Crystal; Space group; Theory; Number of 4d electrons per silver atom in filled states; EF-referenced center of mass of the occupied Ag 4d partial DOS [eV]; Number of 3d electrons per zinc atom in filled states; EF-referenced center of mass of the occupied Zn 3d partial DOS [eV]
MgAgZn₂; Pmmn, #59; r2SCAN; 9.9; -5.61; 10; -7.82